{"formula": "tungsten vanadium tin sulfide W2VSnS8", "sg": "Imm2", "case": "(010)-plane biaxial strain: -0.75%", "xc": "HSE12s", "theoretical band gap [eV]": 0.00}
{"formula": "Gd6GeTe3Se2", "sg": "C2/m", "xc": "HISS", "remark": "not the ground state", "theoretical band gap [eV]": 0.00}
{"formula": "MgPd5Al4", "sg": "P4/mmm", "xc": "r2SCAN-L", "density of states within about 0.2 eV of the Fermi level [states/eV per atom]": 0.340}
{"formula": "Pd2Au5AgHg intermetallic", "sg": "P1", "xc": "DFT (PBEsol)", "volume [Å³ per atom]": 16.7}
{"formula": "copper zinc silicide Cu2ZnSi2", "sg": "C2/m", "case": "(001)-plane biaxial strain: +2%", "xc": "MACE-MPA-0 (machine-learned potential)", "energy relative to the unstrained cell [meV/atom]": 4.572, "mean in-plane stress, positive in tension [GPa]": 2.388}
{"formula": "AlScYLaO6", "sg": "R3", "case": "-0.5% strain applied along the [11-20] axis", "xc": "DFT-LDA", "theoretical smallest direct gap [eV]": 4.295}
{"formula": "MnNi15 intermetallic", "sg": "Pm-3m", "case": "lattice parameters set to MnFe15 values", "xc": "vdW-DF2", "density of states within about 0.4 eV of the Fermi level [states/eV per atom]": 2.054, "spin polarisation near the Fermi level [%]": -43.05, "largest spin moment on one atom [μB]": 3.330}
{"formula": "chromium cobalt sulfide CrCo3S4", "sg": "P-43m", "xc": "DFT (PBEsol)", "bulk modulus [GPa]": 75}